Simulation summary

rhombohedral Ag3ZnCr8Se16 [R3m, #160] by DFT-r2SCAN (remark: metallic, and in good metals electrons carry most of the heat) => bulk-to-shear modulus ratio 3.70, longitudinal elastic wave velocity (v_l) 4.18 km s⁻¹, transverse sound velocity 1.86 km s⁻¹, mean acoustic wave velocity 2.10 km s⁻¹, Debye temperature θ_D 225 K, minimum lattice contribution to the thermal conductivity 0.57 W/(m K)
rhombohedral sodium gadolinium sulfide [R-3m, #166] by DFT-r2SCAN => bulk-to-shear modulus ratio 1.50, longitudinal elastic wave velocity (v_l) 4.53 km s⁻¹, transverse sound velocity 2.69 km s⁻¹, mean acoustic wave velocity 2.98 km s⁻¹, Debye temperature θ_D 311 K, minimum lattice contribution to the thermal conductivity 0.68 W/(m K)
BaCu3Ti4O12 [Im-3] by DFT-r2SCAN => bulk-to-shear modulus ratio 1.84, longitudinal elastic wave velocity (v_l) 8.20 km s⁻¹, transverse sound velocity 4.60 km s⁻¹, mean acoustic wave velocity 5.12 km s⁻¹, Debye temperature θ_D 697 K, minimum lattice contribution to the thermal conductivity 2.0 W/(m K)
Ti3Ni2Ga4 [C2/m] by DFT-r2SCAN (remark: metallic, and in good metals electrons carry most of the heat) => bulk-to-shear modulus ratio 1.73, longitudinal elastic wave velocity (v_l) 5.95 km s⁻¹, transverse sound velocity 3.40 km s⁻¹, mean acoustic wave velocity 3.78 km s⁻¹, Debye temperature θ_D 463 K, minimum lattice contribution to the thermal conductivity 1.2 W/(m K)
rhombohedral CaAgAu4In2 [R-3m, #166] by DFT-r2SCAN (remark: metallic, and in good metals electrons carry most of the heat) => bulk-to-shear modulus ratio 4.89, longitudinal elastic wave velocity (v_l) 2.52 km s⁻¹, transverse sound velocity 1.01 km s⁻¹, mean acoustic wave velocity 1.14 km s⁻¹, Debye temperature θ_D 124 K, minimum lattice contribution to the thermal conductivity 0.34 W/(m K)
tetragonal V2MoRu [P4/mmm, #123] by DFT-r2SCAN (remark: metallic, and in good metals electrons carry most of the heat) => bulk-to-shear modulus ratio 2.15, longitudinal elastic wave velocity (v_l) 6.81 km s⁻¹, transverse sound velocity 3.65 km s⁻¹, mean acoustic wave velocity 4.08 km s⁻¹, Debye temperature θ_D 507 K, minimum lattice contribution to the thermal conductivity 1.4 W/(m K)
rhombohedral Ba2AgAs [R-3m, #166] by r2SCAN+rVV10 => bulk-to-shear modulus ratio 1.84, longitudinal elastic wave velocity (v_l) 2.88 km s⁻¹, transverse sound velocity 1.62 km s⁻¹, mean acoustic wave velocity 1.80 km s⁻¹, Debye temperature θ_D 158 K, minimum lattice contribution to the thermal conductivity 0.30 W/(m K)
AgZnNi2F8 [C2/m] by r2SCAN+U => bulk-to-shear modulus ratio 3.57, longitudinal elastic wave velocity (v_l) 5.43 km s⁻¹, transverse sound velocity 2.45 km s⁻¹, mean acoustic wave velocity 2.76 km s⁻¹, Debye temperature θ_D 358 K, minimum lattice contribution to the thermal conductivity 1.1 W/(m K)
monoclinic Fe3Sb(PO4)4 [Pm, #6] by r2SCAN+U => bulk-to-shear modulus ratio 1.17, longitudinal elastic wave velocity (v_l) 5.08 km s⁻¹, transverse sound velocity 3.21 km s⁻¹, mean acoustic wave velocity 3.54 km s⁻¹, Debye temperature θ_D 459 K, minimum lattice contribution to the thermal conductivity 1.2 W/(m K)
tetragonal Sr5Ge2Si [I4/mcm, #140] by DFT-r2SCAN (remark: metallic, and in good metals electrons carry most of the heat) => bulk-to-shear modulus ratio 1.44, longitudinal elastic wave velocity (v_l) 4.04 km s⁻¹, transverse sound velocity 2.43 km s⁻¹, mean acoustic wave velocity 2.69 km s⁻¹, Debye temperature θ_D 250 K, minimum lattice contribution to the thermal conductivity 0.48 W/(m K)
orthorhombic Pd3Bi [Pmmn, #59] by DFT-r2SCAN (remark: metallic, and in good metals electrons carry most of the heat) => bulk-to-shear modulus ratio 5.59, longitudinal elastic wave velocity (v_l) 3.66 km s⁻¹, transverse sound velocity 1.39 km s⁻¹, mean acoustic wave velocity 1.58 km s⁻¹, Debye temperature θ_D 182 K, minimum lattice contribution to the thermal conductivity 0.54 W/(m K)
La3CoRu [P21/m] by DFT-r2SCAN (remark: metallic, and in good metals electrons carry most of the heat) => bulk-to-shear modulus ratio 3.80, longitudinal elastic wave velocity (v_l) 3.00 km s⁻¹, transverse sound velocity 1.32 km s⁻¹, mean acoustic wave velocity 1.49 km s⁻¹, Debye temperature θ_D 151 K, minimum lattice contribution to the thermal conductivity 0.36 W/(m K)
orthorhombic PrCoGe2 [Cmcm, #63] by DFT-r2SCAN (remark: metallic, and in good metals electrons carry most of the heat) => bulk-to-shear modulus ratio 1.82, longitudinal elastic wave velocity (v_l) 4.68 km s⁻¹, transverse sound velocity 2.63 km s⁻¹, mean acoustic wave velocity 2.93 km s⁻¹, Debye temperature θ_D 328 K, minimum lattice contribution to the thermal conductivity 0.78 W/(m K)
orthorhombic Ca3ZnAl [Cmcm, #63] by DFT-r2SCAN (remark: metallic, and in good metals electrons carry most of the heat) => bulk-to-shear modulus ratio 1.62, longitudinal elastic wave velocity (v_l) 4.63 km s⁻¹, transverse sound velocity 2.70 km s⁻¹, mean acoustic wave velocity 2.99 km s⁻¹, Debye temperature θ_D 291 K, minimum lattice contribution to the thermal conductivity 0.60 W/(m K)
monoclinic La3Zn3Al [C2/m, #12] by DFT-r2SCAN (remark: metallic, and in good metals electrons carry most of the heat) => bulk-to-shear modulus ratio 3.03, longitudinal elastic wave velocity (v_l) 3.39 km s⁻¹, transverse sound velocity 1.62 km s⁻¹, mean acoustic wave velocity 1.83 km s⁻¹, Debye temperature θ_D 185 K, minimum lattice contribution to the thermal conductivity 0.43 W/(m K)
tetragonal Hf2NiPdCu2In2 [P-4m2, #115] by DFT-r2SCAN (remark: metallic, and in good metals electrons carry most of the heat) => bulk-to-shear modulus ratio 2.85, longitudinal elastic wave velocity (v_l) 4.39 km s⁻¹, transverse sound velocity 2.15 km s⁻¹, mean acoustic wave velocity 2.41 km s⁻¹, Debye temperature θ_D 284 K, minimum lattice contribution to the thermal conductivity 0.76 W/(m K)
tetragonal Fe5AlSi4 [P4/mmm, #123] by DFT-r2SCAN (remark: metallic, and in good metals electrons carry most of the heat) => bulk-to-shear modulus ratio 1.65, longitudinal elastic wave velocity (v_l) 8.34 km s⁻¹, transverse sound velocity 4.83 km s⁻¹, mean acoustic wave velocity 5.37 km s⁻¹, Debye temperature θ_D 733 K, minimum lattice contribution to the thermal conductivity 2.1 W/(m K)
rhombohedral ScIrF6 [R-3, #148] by DFT-r2SCAN => bulk-to-shear modulus ratio 1.02, longitudinal elastic wave velocity (v_l) 3.24 km s⁻¹, transverse sound velocity 2.11 km s⁻¹, mean acoustic wave velocity 2.31 km s⁻¹, Debye temperature θ_D 290 K, minimum lattice contribution to the thermal conductivity 0.73 W/(m K)
orthorhombic SrYAl6 [Pmm2, #25] by DFT-r2SCAN (remark: metallic, and in good metals electrons carry most of the heat) => bulk-to-shear modulus ratio 1.67, longitudinal elastic wave velocity (v_l) 5.74 km s⁻¹, transverse sound velocity 3.31 km s⁻¹, mean acoustic wave velocity 3.68 km s⁻¹, Debye temperature θ_D 395 K, minimum lattice contribution to the thermal conductivity 0.89 W/(m K)
monoclinic Ta4Nb3W2 [C2/m, #12] by DFT-r2SCAN (remark: metallic, and in good metals electrons carry most of the heat) => bulk-to-shear modulus ratio 3.72, longitudinal elastic wave velocity (v_l) 4.48 km s⁻¹, transverse sound velocity 1.99 km s⁻¹, mean acoustic wave velocity 2.25 km s⁻¹, Debye temperature θ_D 258 K, minimum lattice contribution to the thermal conductivity 0.70 W/(m K)
hexagonal Zr2Co12P7 [P-6, #174] by DFT-r2SCAN (remark: metallic, and in good metals electrons carry most of the heat) => bulk-to-shear modulus ratio 1.94, longitudinal elastic wave velocity (v_l) 7.14 km s⁻¹, transverse sound velocity 3.95 km s⁻¹, mean acoustic wave velocity 4.40 km s⁻¹, Debye temperature θ_D 582 K, minimum lattice contribution to the thermal conductivity 1.7 W/(m K)
cubic Ag3AuSeS [I213, #199] by DFT-r2SCAN => bulk-to-shear modulus ratio 4.59, longitudinal elastic wave velocity (v_l) 2.99 km s⁻¹, transverse sound velocity 1.23 km s⁻¹, mean acoustic wave velocity 1.39 km s⁻¹, Debye temperature θ_D 152 K, minimum lattice contribution to the thermal conductivity 0.41 W/(m K)
CrNi2B4 [Immm] by DFT-r2SCAN (remark: metallic, and in good metals electrons carry most of the heat) => bulk-to-shear modulus ratio 1.69, longitudinal elastic wave velocity (v_l) 8.47 km s⁻¹, transverse sound velocity 4.87 km s⁻¹, mean acoustic wave velocity 5.41 km s⁻¹, Debye temperature θ_D 811 K, minimum lattice contribution to the thermal conductivity 2.6 W/(m K)
rhombohedral Ba3LaBiS6 [R-3c, #167] by r2SCAN+rVV10 => bulk-to-shear modulus ratio 1.81, longitudinal elastic wave velocity (v_l) 4.11 km s⁻¹, transverse sound velocity 2.32 km s⁻¹, mean acoustic wave velocity 2.58 km s⁻¹, Debye temperature θ_D 251 K, minimum lattice contribution to the thermal conductivity 0.52 W/(m K)